crystal & case & theory & remark & result \\
\hline
a free-standing (-111) film of 6 cation layers cut from monoclinic (P21/c) HfO2 & bare, doped with 2 N for O and 1 O vacancy per 44 Å² cell, dopants in the middle layers & one-shot HSE06 on r2SCAN+rVV10 orbitals and geometries & not checked against measurements; the k-mesh can miss a band edge & surface ionization potential on the side where the vacuum level lies higher 7.61 eV; IE (lower-E_vac face) 7.32 eV; electron affinity (EA) at the higher-vacuum-level face 3.34 eV; electron affinity (E_vac − EC), lower-E_vac surface 3.04 eV; theoretical band gap Eg (counting any surface states) 4.28 eV \\
substrate-free Hf0.5Zr0.5O2 film with a thickness of 8 cation layers, cut parallel to the (001) plane of the polar Pca21 crystal & polar axis c, Hf and Zr in alternate planes, with 2 H2O taken up on each face and 1 × (H⁺ taken off on the positive face and H⁺ added on the negative face) per 26 Å² cell & HSE06 on r2SCAN+rVV10 geometries & this method missed its lab check; sensitive to the arrangement of H; the k-mesh can miss a band edge & ionization energy (IE) from the bulk VBM at the face with positive polarization charge 6.91 eV; bulk-based ionization potential (IP) of the negative polar face 6.02 eV \\
substrate-free ZrO2 film with a thickness of 8 cation layers, cut parallel to the (011) plane of the polar Pca21 crystal & polar axis c, with 1 × (O replaced by N on the positive face and O replaced by F on the negative face) per 38 Å² cell & HSE06 on r2SCAN+rVV10 geometries & not checked against measurements; the k-mesh can miss a band edge & ionisation energy of the positively polarised face 6.70 eV; ionisation energy I of the surface with negative bound charge 6.68 eV; electron affinity (positive polarization face) 1.89 eV; EA (negative polar face) 1.87 eV; theoretical band gap Eg (counting any surface states) 4.81 eV \\